Computed values

monoclinic (P21/c) ZrO2 with V on 12.5% of the cation sites and N on 6.25% of the anion sites, stress-free, one quasi-random Zr28V4O60N4 cell
functional: DFT-r2SCAN
remark: not checked against measurements
average high-frequency dielectric constant ε∞: 5.19

hydroxylated m-HfO2(-111), OH_t = 2.3 nm⁻² and OH_br = 2.3 nm⁻² (t = terminal, br = bridging), reaction O-H* + SiH3(NSi2H6) → O-SiH3* + disilazane (first ligand exchange), 1.31 nm² surface cell
functional: HSE06-D3(BJ)//r²SCAN+rVV10
remark: not checked against measurements; other bonds change too
reaction energy after desorption of the gaseous product, relative to the separated reactants: -0.55 eV
pre-desorption reaction energy, from separated reactants to adsorbed products: -1.19 eV
energy of desorption of the gaseous product: 0.64 eV

rock-salt GaN co-doped with 12.5 at.% Mg and 12.5 at.% Hf (cation basis), zero external stress, random alloy modelled by one Ga36Mg6Hf6N48 SQS
functional: HSE06 on r²SCAN+rVV10 geometries
remark: this method missed its lab check
calculated band-gap energy (counting any defect levels): 2.74 eV

cubic gallium phosphide, Ga vacancy (V_Ga), charge -2, spin 1/2, about C3v symmetry, nucleus: Ga with 4 P at 2.36 to 2.37 Å, 5.93 Å from the atom with the most spin, mean of 3 alike
functional: DD-PBE0 on HSE06 geometries
spin density integrated over the atom's Voronoi cell: 0.007 electrons

polar o-ZrO2 with 6.25% of the cations replaced by Y and 1.56% of the O sites left vacant as compensation, biaxially strained (+1%) (111) film, single Zr30Y2O63 SQS, coherent polarization reversal, O-crossing path through Pbcm (cation planes traversed)
functional: r²SCAN+rVV10
remark: not checked against measurements
polarization switching barrier: 141.2 meV per formula unit
relative energy of the reversed state (initial state = 0, dopants not redistributed): 0.0 meV per formula unit
ferroelectric polarization Ps along c, half of the total reversal 2P_s: 68.1 μC cm⁻²
out-of-plane spontaneous polarization: 39.1 μC cm⁻²

hydrogen-passivated Si0.5Ge0.5(100)-(2×1) surface with a single H on every dimer atom, reaction SiH4 → SiH3* + H* (opening one of the surface's Si-Ge bonds), 1.22 nm² supercell, gas pressure 10 Pa
functional: transition-state theory on optB88-vdW//r²SCAN+rVV10
remark: r2SCAN+rVV10 missed its lab check on sticking probabilities; one random arrangement of the alloy; with estimated vibrations
log10 of the rate constant from the adsorbed state in s⁻¹ at 250 °C: -6.1

(2×1)-reconstructed Si(100) surface with each dimer atom capped by a single Cl, etch step (*Si)2(*SiCl)SiCl + MeOH(g) → (*Si)2(*SiCl)Si(OCH3) + HCl(g) (MeOH replacing Cl), 1.18 nm² surface cell
functional: HSE06-D3(BJ)//r²SCAN+rVV10 with a CCSD(T) cluster correction
remark: not checked against measurements
reactant adsorption energy (negative if bound): -0.17 eV
relative energy of the separated products (separated reactants = 0): 0.03 eV
energy change on forming the adsorbed products from the separated reactants: 0.12 eV
desorption energy E_des of the volatile product: -0.09 eV

amorphous InGaZnO4 of low density (5.24 g/cm³), H atom (neighbours Ga at 1.53 Å (which has 3 O); nearest O at 2.56 and 2.62 Å) at interstitial H (charge -1; as H on metal; nearest metals Ga at 1.5 Å, Ga at 2.8 Å, Zn at 3.0 Å, Ga at 3.1 Å and Zn at 3.7 Å)
functional: HSE06 on r²SCAN geometries
remark: such values missed their lab check, which had only other elements; a learned potential made the glass; usually not the lowest form at this charge
²H quadrupole coupling constant C_Q: 0.078 MHz
asymmetry parameter of the nuclear quadrupole interaction: 0.02

gaseous Mo(tBu)Cl5, name: (tert-butyl)pentachloromolybdenum
functional: B2GP-PLYP-D3(BJ)//ωB97X-D3(BJ)
remark: not checked against measurements; lacks the spin-orbit correction; the neutral has a lower form
adiabatic electron affinity including structural rearrangement of the anion: 3.47 eV

gas-phase unimolecular decomposition of the SnOF cation to SnF + O⁺
functional: ωB97M-V//ωB97X-D3(BJ)
remark: not checked against measurements; a ground state's spin is unsure
dissociation energy (T = 0 K): 6.99 eV

α-cristobalite SiO2(101) surface with 4.9 single silanols/nm², etch step (*O)HfF3 + HF(g) → *OH + HfF4(g) (HF breaking the last Hf-O back bond; once the site has reacted with 2 HF; Hf in place of the reacting Si atom; the site also has a dative bond to *OH), 1.63 nm² surface cell
functional: RPBE//r²SCAN+rVV10
remark: not checked against measurements; the reference surface relaxed to a lower form
reactant adsorption energy (negative if bound): -0.44 eV
relative energy of the separated products (separated reactants = 0): -0.18 eV
overall reaction energy at the best site identified (reactants and products both separated): -0.24 eV
energy change on forming the adsorbed products from the separated reactants: -0.33 eV
desorption energy E_des of the volatile product: 0.14 eV

orthorhombic (Pca2_1) Hf0.5Zr0.5O2(001) ferroelectric capacitor with Ni(110) electrodes at zero bias, 8 cation layers thick, ordered alloy, fcc Ni strained to match the film, abrupt interfaces, single domain, polarization relative to cubic fluorite
functional: HSE06 band edges on the r²SCAN+rVV10 line-up
remark: this method missed its lab check
electron injection barrier at the electrode from which the polarization points away: 2.30 eV
n-type SBH (polarization into the interface): 2.88 eV
hole SBH at the interface on the tail side of the polarization vector: 3.48 eV
hole injection barrier at the electrode to which the polarization points: 2.90 eV

organosilicate glass (SiCOH) with two methyl groups to three Si (modelled as Si27C18O45H54), reaction Si-CH3 + HBr → Si-Br + CH4 of one molecule with one Si-CH3 bond, at one 1.83 Å bond picked for a low transition state, with the attacked Si bonded to 3 O and 1 C, and the leaving C to 3 H and 1 Si at angles of 110°, 110° and 113° to the bond
functional: PBE0-D3(BJ) on r²SCAN+rVV10 geometries
remark: the same calculation in r2SCAN+rVV10 missed its lab check on reaction energies; the glass is a bond-switching model
E_products − E_reactants (free molecule and empty glass as reactants, byproduct removed to the gas phase): -0.96 eV

WOI3 on W(110)
functional: RPBE//rev-vdW-DF2
remark: the same calculation in rev-vdW-DF2 missed its lab check on binding energies; some starts fell apart, so it may be short-lived
harmonic Gibbs free energy of adsorption at 10 Pa and 200 °C: -2.39 eV
harmonic Gibbs free energy of adsorption at 10 Pa and 300 °C: -2.08 eV
harmonic Gibbs free energy of adsorption at 10 Pa and 400 °C: -1.76 eV

orthorhombic zirconia (Pca21), Cr incorporated on the Zr sublattice (Cr_Zr), atoms exchanged with reservoirs of the pure elements
functional: DFT-HSE06
remark: a hybrid suits this metal reservoir poorly; not checked against measurements
formation energy at the VBM for charge state -2: 12.00 eV

Co(acac)3 adsorbed on Al/Co-terminated CoAl(110), acac: acetylacetonate
functional: r²SCAN+rVV10//rev-vdW-DF2
remark: the same calculation in rev-vdW-DF2 missed its lab check on binding energies; the slab's lower magnetic state isn't used
harmonic Gibbs free energy of adsorption at 10 Pa and 200 °C: -1.06 eV
harmonic Gibbs free energy of adsorption at 10 Pa and 300 °C: -0.68 eV
harmonic Gibbs free energy of adsorption at 10 Pa and 400 °C: -0.30 eV

silicon-doped Hf0.5Zr0.5O2 in the polar Pca2_1 phase, Si on 9.38% of cation sites, zero stress, single Zr15Hf14Si3O64 SQS, single domain, axis 1 ∥ long axis, axis 3 ∥ P (fluorite reference)
functional: DFT-PBEsol
remark: not checked against measurements
elastic modulus C11: 270 GPa
elastic modulus C22: 329 GPa
elastic modulus C33: 323 GPa
elastic modulus C23: 102 GPa
elastic modulus C13: 70 GPa
elastic modulus C12: 103 GPa

(3-aminopropyl)triethoxysilane adsorbed on TiN(111), with a full layer of O in the places of the next N, and H on one O in three, coverage 0.62 per nm², reacted: SiC9H24NO3 (with H from the surface, unbound)
functional: rev-vdW-DF2
remark: not checked against measurements; an idealized termination; other products may be lower
reaction energy for chemisorption from the gas, with reaction at the surface (negative = exothermic): -1.89 eV

C in place of one N atom 0.8 Å below the N-terminated ε-TaN(10-11) surface
functional: BEEF-vdW on rescaled rev-vdW-DF2 geometries
remark: the same calculation in rev-vdW-DF2 missed its lab check on pure metals
substitution energy (C taken from gaseous CH4 minus 2 H2, N returned to gaseous NH3 minus 3/2 H2): 2.07 eV

β-Si3N4(0001) bearing 6.0 NH2 groups and 6.0 NH groups per nm², reaction N-H* + Hf(NMe2)4 → N-Hf(NMe2)3* + HNMe2 (first ligand exchange), 1.50 nm² surface cell
functional: r²SCAN+rVV10
remark: this method missed its lab check on barriers
activation energy from the adsorbed state: 0.75 eV
transition-state energy relative to the separated reactants: -0.17 eV
reverse activation energy from the adsorbed products: 0.60 eV
energetic span of the reaction path, desorption included (largest rise from any state to a later one): 0.75 eV

bare (110) face of InP, reaction Al(CH3)3(g) → Al(CH3)2* + CH3* (dissociative adsorption; Al(CH3)2 goes to the P atom and CH3 to the In atom) at two bonded surface atoms (bare In and bare P), 1.47 nm² supercell
functional: transition-state theory on rev-vdW-DF2//r²SCAN+rVV10
remark: r2SCAN+rVV10 missed its lab check on barriers
log10 of the reaction rate per free site (s⁻¹) from the gas phase at 1 Torr and 700 °C: 4.2
log10 of the rate constant (s⁻¹) for reaction from the adsorbed state at 400 °C: 10.3
log10 of the rate constant (s⁻¹) for reaction from the adsorbed state at 550 °C: 10.9
log10 of the rate constant (s⁻¹) for reaction from the adsorbed state at 700 °C: 11.3

3C-silicon carbide, As incorporated on the C sublattice (As_C), N_defect = 1e20 cm^-3, charge state +1, free-carrier scattering omitted
functional: r²SCAN + T-matrix and Boltzmann transport
remark: this method missed its lab check on dopants that give free carriers
average defect scattering rate of 2 THz phonons from mass contrast alone: 0.38 ns⁻¹
average defect scattering rate of 3 THz phonons from mass contrast alone: 2.5 ns⁻¹
average defect scattering rate of 4 THz phonons from mass contrast alone: 12 ns⁻¹
average defect scattering rate of 6 THz phonons from mass contrast alone: 210 ns⁻¹
average defect scattering rate of 8 THz phonons from mass contrast alone: 120 ns⁻¹
average defect scattering rate of 12 THz phonons from mass contrast alone: 60 ns⁻¹

pair of neutral Ru and I atoms in vacuum, lowest-energy electronic solution found, head-on encounter, energy as ECM
functional: scalar-relativistic Hartree-Fock
remark: not checked against measurements
turning-point distance for a collision energy of 1000 eV: 0.717 Å
turning-point distance for a collision energy of 3000 eV: 0.516 Å

reaction [Si(OH)4] + C6H8O7 ⇌ [Si(C6H6O7)(OH)2(H2O)] + H2O in aqueous solution, ligand, in any protonation state: citrate
functional: DLPNO-CCSD(T)/CBS//B3LYP-D4 plus ωB97M-V/SMD solvation with no outer waters
remark: not checked against measurements, and ωB97M-V/SMD's mean absolute error on binding constants is 8.1 log units
log K at 25 °C: -3.8

tetragonal titanium trialuminide (I4/mmm), interstitial N (N_i) diffusion, along the fastest axis, parallel to the (001) plane, NH3 and H2 partial pressures of 1 bar each, dilute-solution approximation, compound formation neglected
functional: r²SCAN + harmonic transition-state theory
remark: not checked against measurements; beyond the dilute limit, so only a formal value
common logarithm of the permeability coefficient in atoms per metre per second at 100 °C: 7.4
common logarithm of the permeability coefficient in atoms per metre per second at 400 °C: 14.7
common logarithm of the permeability coefficient in atoms per metre per second at 800 °C: 18.3

gas-phase ion-pair formation e⁻ + AlMe2(NEtMe) → AlMe(NEtMe)⁺ + CH3⁻ + e⁻
functional: ωB97M-V//ωB97X-D3(BJ)
remark: not checked against measurements
0 K thermochemical threshold energy: 9.37 eV

cubic iridium (Fm-3m), free-standing (111) slab, 0.67 nm thick,, 3 atomic layers thick, top surface covered by an ordered hydrogen overlayer at 7.8 atoms nm⁻²
functional: PBEsol on rescaled r²SCAN geometries
density of states at the Fermi energy per conductor atom: 0.969 states/(eV atom)

W(110) (clean) vs. a-SiO2 (4.1 OH nm⁻²), initial uptake of HfCl4 after the inhibitor iodoethane (100 Pa; a layer with a one-molecule gap in each cell wherever it stays), 10 Pa precursor partial pressure
functional: transition-state theory on optB88-vdW//r²SCAN+rVV10 (no better than guessing on published processes)
remark: r2SCAN+rVV10 missed its lab check on sticking probabilities; first steps on ideal surfaces, not a film's selectivity; one patch of a glass that a learned potential made; the limits are for a further step that takes 1 s or no time; the slab has a lower form; this approach missed its lab check on selectivity; uptake on W(110) may be too high
lower limit of the common logarithm of the W(110)-to-SiO2 uptake-rate ratio at 350 °C: -3.0
upper bound on log10 of the uptake-rate ratio, W(110) to SiO2, at 350 °C: 0.1

Mo at the coincidence interface of Rh(111) with β-Si3N4(0001), one solute atom per 1.56 nm², matched at 25:3 surface cells, rotated by 30°, Si3N4 strained by 2% and 2%
functional: DFT-r2SCAN
remark: not checked against measurements; an idealized interface, with no sites tried inside the Si3N4; the host has moments that may be an artifact
free-surface segregation energy of a solute from a substitutional site in bulk Rh to the Rh fracture surface (negative if bound): -0.40 eV

aqueous cleavage of the Si-O bond of Si(OH)2-O in the ring Si(OH)2O(Si(OH)2O)2 (a cluster model of strained SiO2) by OH⁻, 3 extra explicit H2O, [etchant] = 1 M, associative alternative to the lowest pathway found
functional: ωB97M-V/C-PCM//B3LYP-D4
remark: this method missed its lab check
largest free energy barrier at 25 °C measured from the reactants or any preceding minimum: 67.1 kJ/mol

bare Ru(0001) slab, reaction [C2F3O2]* + Ru(EtCp)2 → EtCp* + [C2F3O2]Ru(EtCp)* (Ru(EtCp)2 = bis(ethylcyclopentadienyl)ruthenium) at a full inhibitor layer of CF3COOH (bound by CF3COOH → C2O2F3* + ½ H2; 6.3 per nm²), 1.57 nm² supercell
functional: optB88-vdW//r²SCAN+rVV10
remark: not checked against measurements; a structure isn't fully relaxed; a surface atom is drawn up, over an unknown barrier; from a constrained structure, not a true saddle; its electronic state is in doubt
transition-state energy relative to the separated reactants: 8.50 eV
activation barrier from the adsorbed state: 9.58 eV

gas-phase dissociation 4-MeOC6H4NH2⁺ → C7H8NO (SMILES COc1ccc([NH])cc1) + H⁺, parent molecule: 4-methoxyaniline
functional: ωB97M-V//ωB97X-D3(BJ)
remark: not checked against measurements
dissociation energy (T = 0 K): 10.24 eV